Simulation summary

With r²SCAN, we obtain for copper at an interstitial site next to aluminum on the silicon site in α-quartz silicon dioxide (charge +1, C1 symmetry, local vibrational mode: the highest of 2, mostly of atoms other than the defect's Al, in a phonon gap) a mode kinetic energy fraction on O at 1.81 Å from the defect Al atom (higher value of 2 such neighbors) of 0.40, a fraction of the mode's kinetic energy on an O atom 1.81 Å from the defect's Al (smaller fraction of 2 such atoms) of 0.28, a modal KE fraction (nearby Si, higher value of 2) of 0.13 and a normalised kinetic energy distribution (KED) weight of the Si atom contributing less to the mode out of 2 nearby of 0.09.